formula, symmetry, system, method, surface energy [J/m2]
La4SbSe2S(110) slab, "Imma, orthorhombic", slab thickness = 12.2 Å, GGA-PBEsol, 0.6